Simulation summary

ordered WS₁.₅Se₀.₅ in P-3m1 by GFN1-xTB (tight binding) (remark: doubtful: it relaxed to a cell whose proportions differ from the given one's by over 8%) → volume per atom 17.5 Å³/atom
Sb₂Te₃, freestanding sheet by DFT-PBE → ionization potential 4.91 eV
MgO in P4/mmm by rev-vdW-DF2 → E_form -2.49 eV/atom [lab value: MgO (cubic, Fm-3m): formation enthalpy = -601 kJ/mol]
Cs₂Sn₂Cl₃Br₃ in Pmm2, under biaxial strain of +2.4% in the (001) plane by MS2 → orientationally averaged effective hole mass (harmonic average) 0.171 mₑ